Calculated properties

We ran DFT-HSE06 on an Al(Zr)-N(O) pair in monoclinic zirconium(IV) oxide (charge +1, spin 1/2, on the O site with 3 Zr at a mean 2.09 Å, about C1 symmetry, nucleus: Zr with 6 O at 2.03 to 2.30 Å and 1 N at 2.24 Å, 2.24 Å from the atom with the most spin) (remark: this charge is never the stable one; the isotropic part lacks core polarization) and found that its ⁹¹Zr anisotropic hyperfine coupling constant b (A∥ = a + 2b) is 0.62 MHz.

When Al on Zr's site next to Ta on Hf's site in HfZrO4 (Pc) (polar orthorhombic phase, Hf and Zr in alternate (001) planes, charge +1, spin 1/2, about C1 symmetry, nucleus: Zr with 7 O at 2.04 to 2.48 Å, 2.48 Å from the atom with the most spin) is calculated with DFT-HSE06 (remark: hardly checked against measurements for such a metal; a lower, rearranged state exists; the isotropic part lacks core polarization), the ⁹¹Zr anisotropic hyperfine coupling constant b (A∥ = a + 2b) is -0.28 MHz.